DFT results

| crystal | case | theory | remark | base-10 logarithm of the equilibrium fractional coverage of the intact adsorbate at 250 °C, without reactions |
|---|---|---|---|---|
| amorphous HfO<sub>2</sub> with 6.7 OH per 100 Å² of surface | (cyclopentadienyl)tris(dimethylamido)zirconium adsorbed on a full inhibitor layer of (dimethylamino)trimethylsilane (bound by SiMe3(NMe2) + H* → SiC3H9* + C2H7N; 2.5 per nm²), 10 Pa gas pressure, 1.19 nm² cell | transition-state theory on ωB97M-V//r²SCAN+rVV10 | not checked against measurements; one patch of a glass that a learned potential made; with estimated vibrations | -7.1 |